| Compound | Space group | Functional | Result |
|---|---|---|---|
| Sr2CaSiO | P4/mmm | r2SCAN meta-GGA | magnitude of the O quadrupole coupling constant 0.940 MHz; highest nuclear quadrupole resonance frequency of oxygen 0.282 MHz |
| Na3CrPu2Se6 | C2/m | r²SCAN shifted to the HSE06 gap | n_∞ 2.62; electronic part of the relative permittivity (ε_el) 6.85; 589 nm refractive index 2.59; long-wavelength birefringence 0.430; Δn(589 nm) 1.014; direct absorption onset at α = 1 μm⁻¹ 1.47 eV |
| Ca2MgCu4Ga3 | P-4m2 | r2SCAN meta-GGA | interband ε_2 at 0.5 eV 110; interband ε_2 at 0.75 eV 38; interband ε_2 at 1 eV 24; interband ε_2 at 1.25 eV 22; interband ε_2 at 1.5 eV 22; interband ε_2 at 2 eV 9.4 |
| monoclinic NiIr5Ga6 | P2/m | r2SCAN meta-GGA | interband ε_2 at 0.5 eV 65; interband ε_2 at 0.75 eV 41; interband ε_2 at 1 eV 28; interband ε_2 at 1.25 eV 18; interband ε_2 at 1.5 eV 16; interband ε_2 at 2 eV 14 |
| monoclinic Ba3CuSb2O9 | Cc | r²SCAN+U | energy above the convex hull 0.0 meV atom⁻¹; theoretical density 6.80 g/cm3; ΔE_f with SOC -2.263 eV/atom |
| hexagonal YMn6Ga2Sn4 | P6/mmm | r2SCAN meta-GGA | Y 4d projected DOS at the Fermi level (states/eV per Y atom) 0.55; Mn 3d projected DOS at the Fermi level (states/eV per Mn atom) 0.44; Ga 4s projected DOS at the Fermi level (states/eV per Ga atom) 0.034; Ga 4p projected DOS at the Fermi level (states/eV per Ga atom) 0.24; Sn 5s projected DOS at the Fermi level (states/eV per Sn atom) 0.043; Sn 5p projected DOS at the Fermi level (states/eV per Sn atom) 0.26 |
| CaFe(NO)(CN)5·4H2O | P-1 | r²SCAN+rVV10 | effective mass of holes in the a direction 3.4 mₑ |
| tetragonal Ta4NiSi | P4/mcc | r2SCAN meta-GGA | Ta 5d projected DOS at the Fermi level (states/eV per Ta atom) 0.82; Ni 3d projected DOS at the Fermi level (states/eV per Ni atom) 0.41; Si 3p projected DOS at the Fermi level (states/eV per Si atom) 0.042 |